| crystal | space group | case | theory | remark | result |
|---|---|---|---|---|---|
| Ga₃P₂Sb | P3m1 | - | GGA-PBE | doubtful | electronic density of states near the Fermi level (within about 0.2 eV) 0.036 states/eV per atom |
| SrAg2Sn2 | I4/mmm | - | GGA-PBE | - | electronic density of states near the Fermi level (within about 0.2 eV) 0.313 states/eV per atom |
| BiSbTe₃ | R3m | - | GGA-PBEsol | doubtful: it includes the strain energy of another functional's geometry | enthalpy of formation -0.16 eV/atom |
| VWGe₂Si₂ | P4/mmm | -1% biaxial strain in the (001) plane | optB86b-vdW | - | electronic density of states near the Fermi level (within about 0.2 eV) 0.354 states/eV per atom; E_strain 3.542 meV/atom; mean in-plane normal stress in the tension-positive convention -3.975 GPa |